Simulation summary

We ran HSE06 hybrid DFT on a substitutional Sn impurity at the Se site in Ge₄Se₃S (P1̄, #2) (an ordered alloy, on the 2i site with 3 Ge neighbours at a mean 2.57 Å) and found that its distance from the Sn atom to its nearest neighbour, Ge (charge -1) is 2.69 Å, its displacement of the Sn atom from the lattice site (charge -1) is 0.13 Å, its distance from the Sn atom to its nearest neighbour, Ge (charge -2) is 2.67 Å and its displacement of the Sn atom from the lattice site (charge -2) is 0.07 Å.